r²SCAN run on RhZn (space group Pm-3m) finished: highest phonon energy ħω_max = 32 meV
r2SCAN + spin-orbit coupling run on tetragonal Ti2Ni2AlSb (space group #122), holes in the valence band (remark: The undoped crystal's own electrons and holes change the coefficient by 10 μV/K or more up to 10¹⁹ per cm³ at 600 K and up to 10²⁰ at 900 K, and the second set's often at heavier doping and lower temperature too. Those values, of which some even have their sign reversed, hang on the gap, and on giving electrons and holes the same relaxation time. HSE06 gives these bands a gap of 0.79 eV) finished: 300 K Seebeck coefficient when doped to 1e+18 carriers per cubic centimeter = 752 μV/K, 300 K Seebeck coefficient when doped to 1e+19 carriers per cubic centimeter = 554 μV/K, 300 K Seebeck coefficient when doped to 1e+20 carriers per cubic centimeter = 357 μV/K, 300 K Seebeck coefficient when doped to 1e+21 carriers per cubic centimeter = 168 μV/K
r2SCAN+U run on trigonal BaCrAsO6 (space group #149) finished: specific heat at constant volume at 298 K = 0.453 J/g·K
r2SCAN+U run on triclinic LiMnO(PO4) (space group #2) finished: mean on-site force constant Φii of Li = 51 N/m, mean on-site force constant Φii of Mn = 469 N/m, mean on-site force constant Φii of P = 947 N/m, mean on-site force constant Φii of O = 332 N/m
r²SCAN run on tetragonal Ti3Ni4Bi4 (space group #121) finished: specific heat at constant volume at 298 K = 0.212 J/g·K
HSE06 run on orthorhombic Cs2Mn3S4 (space group #72) finished: ion-clamped dielectric constant = 4.30, optical refractive index = 2.07, optical birefringence = 0.133, sub-bandgap reflectance = 0.122, electronic contribution to the polarizability = 29.0 Å³ per formula unit
r2SCAN + spin-orbit coupling run on monoclinic GeIrTe (space group #14) (remark: The undoped crystal's own electrons and holes change the coefficient by 10 μV/K or more up to 10¹⁸ per cm³ at 900 K, and the second set's often at heavier doping and lower temperature too. Those values hang on the gap, and on giving electrons and holes the same relaxation time. r2SCAN usually makes a gap too narrow. HSE06 gives these bands a gap of 1.32 eV) finished: intrinsic σ/τ at 600 K = 0.00083 ×10¹⁸ per Ω m s, intrinsic σ/τ at 900 K = 0.039 ×10¹⁸ per Ω m s
r2SCAN + spin-orbit coupling run on tetragonal magnesium molybdate (space group #141), holes in the valence band finished: 600 K Seebeck coefficient when doped to 1e+18 carriers per cubic centimeter = 867 μV/K, 600 K Seebeck coefficient when doped to 1e+19 carriers per cubic centimeter = 668 μV/K, 600 K Seebeck coefficient when doped to 1e+20 carriers per cubic centimeter = 470 μV/K, 600 K Seebeck coefficient when doped to 1e+21 carriers per cubic centimeter = 272 μV/K